Simulation summary

Pd₇ZnBi₂As₂ in C2/m, #12 was studied in r²SCAN, where its interband ε2 (3 eV) equals 11 and its interband ε2 (5 eV) equals 5.1.
Within r²SCAN, Hf₂ZrCo₃ in P4/mmm, #123 is found to have a states at Fermi level with spin-orbit coupling of 0.44 per eV per atom and a cohesive energy with spin-orbit coupling of 5.64 eV/atom.
RhIn₈Bi₂ in Cm, #8 was studied in r²SCAN, where its states at the Fermi level equals 0.46 per eV per atom.
As₂S₃ in R3̄m, #166 was studied in r²SCAN+rVV10, where its formation energy equals -0.07 eV/atom. Measurements on As2S3 (phase not stated) find a formation enthalpy of -20 kcal/mol, or -0.173 eV/atom (298 K).
NaAgMoO4 in Pnma was studied in r²SCAN, where its formation energy equals -1.77 eV/atom.
CrS2IO8 in C2/m was studied in r²SCAN+U shifted to the HSE06 gap, where its onset of direct absorption at 1 per μm equals 3.20 eV, its calculated onset above band gap equals 0.23 eV, its onset of direct absorption at 10 per μm equals 5.08 eV, its direct absorption at 589 nm equals 0.00 per μm and its efficiency of an ideal solar cell 0.5 μm thick by direct absorption equals 2.6 %.
Within r²SCAN+U, Rb₈Co₃O₈ in C2/m, #12 is found to have a magnetisation of 0.29 T.
LaNiCu₄ in P6̄m2, #187 was studied in r²SCAN, where its volume equals 15.1 Å³/atom.
Nd₇Co₆Al₇ in P4/mbm, #127 was studied in r²SCAN, where its volume equals 20.0 Å³/atom.
Ba₂GaSbN in P2₁/m, #11 was studied in r²SCAN+rVV10, where its absorption of a small sphere in water (400 to 700 nm) equals 12 μm²/μm³ and its absorption of a small sphere in water (700 to 1350 nm) equals 5.9 μm²/μm³.
LaRh2GaSn in P4/nmm was studied in r²SCAN, where its density equals 8.68 g/cm³.
Ba3P2Se8 in P-3m1 was studied in r²SCAN+rVV10, where its elastic constant (C11) equals 58.6 GPa, its elastic constant (C12) equals 28.4 GPa, its elastic constant (C13) equals 13.7 GPa, its elastic constant (C33) equals 91.2 GPa, its elastic constant (C44) equals 14.6 GPa and its elastic constant (C14) equals 0.2 GPa.
Within r²SCAN, Y₅Sn₁₁ in Immm, #71 is found to have a unscreened plasma energy of free electrons of 4.12 eV, a least unscreened plasma energy over polarisations of 2.51 eV, a lowest plasmon of 13.99 eV, a plasmonic quality −ε1/ε2 at 633 nm of 0.36, a sunlight absorbed by an opaque piece of 34 % and a daylight through a 10 nm film of 21 %.
Within r²SCAN+rVV10, Mg(H2PO4)2·4H2O in P-1 is found to have an electrons per atom (filled shells, H 1s) of 0.4, a band centre from the valence band top (filled shells, H 1s) of -6.44 eV, an electrons per atom (filled shells, P 3p) of 1.1, a band centre from the valence band top (filled shells, P 3p) of -5.01 eV, an electrons per atom (filled shells, O 2p) of 5.1 and a band centre from the valence band top (filled shells, O 2p) of -2.84 eV.
RuCuGa2 in P4/mmm was studied in r²SCAN, where its nearest neighbours (Ru–Ga) equals 2.59 Å and its nearest neighbours (Cu–Ga) equals 2.60 Å.
Within r²SCAN, ZnTi6N4 in Cmcm is found to have a reflectance (450 nm) of 50 %, a reflectance (550 nm) of 54 %, a reflectance (633 nm) of 57 % and a reflectance (650 nm) of 57 %.
Within r²SCAN+U+rVV10, RbNiCoCl6 in P312 is found to have a hole mass (in the ab plane) of 4.8 m_e and a hole mass (along c) of 31 m_e.
Within r²SCAN+U+rVV10, (VO)2F4·3H2O in C2/c is found to have a mean Bader charge (V) of 2.22 e, a mean Bader charge (O) of -1.08 e, a mean Bader charge (H) of 0.66 e and a mean Bader charge (F) of -0.75 e.
TaMoC in P4/nmm, #129 was studied in r²SCAN, where its reflectance (450 nm) equals 50 %, its reflectance (550 nm) equals 57 %, its reflectance (633 nm) equals 56 % and its reflectance (650 nm) equals 56 %.
Within r²SCAN, AcBeGeH in P3m1 is found to have a distance to the next valence band of 0.00 eV.
Within r²SCAN, La₄AgGaO in Cmcm, #63 is found to have a nearest neighbours (La–O) of 2.51 Å, a nearest neighbours (La–Ag) of 2.88 Å and a nearest neighbours (La–Ga) of 2.98 Å.
Within r²SCAN, HfTiCuAu in P4mm, #99 is found to have a resistivity times mean free path along worst axis of 19.7 ×10⁻¹⁶ Ω m².
The 119Sn Mössbauer spectrum of SrPd₄Sn₂ in I4/mcm, #140 was studied in r²SCAN, where its isomer shift against CaSnO3 or SnO2 (Sn) equals 1.63 mm/s, its quadrupole splitting (Sn) equals -0.80 mm/s, its field gradient Vzz (Sn) equals 8.66 ×10²¹ V/m² and its field gradient's asymmetry (Sn) equals 0.88.
Ba2Cm(BO3)2Cl in P21/m was studied in r²SCAN, where its distance to the next valence band of its spin equals 0.34 eV.